trigonal Cu3Ni4Ti2 (P-3m1) was studied in DFT (r2SCAN), where its density of states at the Fermi energy equals 0.46 per eV per atom.
rhombohedral CaIn4MnO8 (R3m) was studied in r²SCAN+U, where its density of states at the Fermi energy equals 0.040 per eV per atom.
rhombohedral N8Sc5Zr3 (R-3m) was studied in DFT (r2SCAN), where its compression modulus equals 231 GPa.
orthorhombic Mn4Si4Zr3 (Immm) was studied in DFT (r2SCAN), where its volume dependence of the magnetic moment, ∂ln m/∂ln V equals 1.40 and its bulk modulus B equals 123 GPa.
tetragonal ordered LaNi2Sb1.5As0.5 (P-4m2) was studied in DFT (r2SCAN), where its density of states at the Fermi energy equals 0.38 per eV per atom.
SrRhAs2 (Cmcm) was studied in DFT (r2SCAN), where its imaginary part of the interband dielectric function at 0.5 eV equals 48, its imaginary part of the interband dielectric function at 0.75 eV equals 29, its imaginary part of the interband dielectric function at 1 eV equals 22, its imaginary part of the interband dielectric function at 1.25 eV equals 17, its imaginary part of the interband dielectric function at 1.5 eV equals 13 and its imaginary part of the interband dielectric function at 2 eV equals 11.
Within DFT (r2SCAN), rhombohedral Ga3Ir4Mg (R-3m) is found to have a ⟨V_Bader⟩(Mg) of 4.6 Å^3, a ⟨V_Bader⟩(Ir) of 19.2 Å^3 and a ⟨V_Bader⟩(Ga) of 9.9 Å^3.
Within r²SCAN+rVV10, K2BaNpSe4 (P2/m) is found to have an average Bader charge of K of 0.80 e, an average Bader charge of Ba of 1.41 e, an average Bader charge of Np of 1.94 e and an average Bader charge of Se of -1.24 e.